## α-cristobalite SiO2(101) slab bearing 4.9 single silanols (≡Si-OH) per square nanometer of surface, band of the skeletal bend at CH bonded to two C and Ru (2 modes per cell) at the reacting site before the step O-Ru(C5H5)(CO)2* + H2O → O-Ru(OH)(CO)2* + CpH (earlier: RuCpEt(CO)2 binds at O-H and loses Et as C2H6), 1.6 nm² per periodic cell
r2SCAN+rVV10 results
remark: such values missed their lab check in r2SCAN+rVV10
harmonic wavenumber (intensity-weighted mean): 616 cm-1
harmonic wavenumber with D in place of H: 591 cm-1